Calculated properties

crystal  system  functional  remark  TS energy relative to separated reactants [eV]  activation barrier from the adsorbed state [eV]  change in transition-state energy on inhibition, inhibited minus uninhibited, most favourable site on each surface [eV]
a-Al2O3 (7.2 OH/nm²)  reaction O-H* + MoCl5 → O-MoCl4* + HCl at a full inhibitor layer of butylsilane (bound by SiH3(nBu) + H* → SiC4H11* + H2; 2.7 per nm²), 1.11 nm² cell  HSE06-D3(BJ)//r²SCAN+rVV10  not checked against measurements; an unconfirmed saddle; one patch of a glass that a learned potential made; the slab has a lower form  0.02  1.29  1.47
a-HfO2 (6.7 OH/nm²)  reaction O-H* + HfCp(NMe2)3 → O-Hf(C5H5)(NMe2)2* + HNMe2 (HfCp(NMe2)3 = (cyclopentadienyl)tris(dimethylamido)hafnium) at a full inhibitor layer of acetylacetone (enol) (bound by Hacac + OH* → C5H7O2* + H2O; 3.3 per nm²), less one molecule per cell,, 1.19 nm² cell  HSE06-D3(BJ)//r²SCAN+rVV10  not checked against measurements; a surface atom is drawn up, over an unknown barrier; an unconfirmed saddle; one patch of a glass that a learned potential made  0.83  1.63  2.58